Simulation summary

hexagonal Ti4GaSnC2 in P-6m2 by r2SCAN meta-GGA -> Vzz(C) 0.17 ×10²¹ V/m², ηQ(C) 0.00